Calculated properties

Task: estimate the r2SCAN meta-GGA result for La3Pd20Ge6 [Fm-3m].
Answer: intensity reflection coefficient at 450 nm 46 %, intensity reflection coefficient at 550 nm 44 %, intensity reflection coefficient at 633 nm 51 % and intensity reflection coefficient at 650 nm 53 %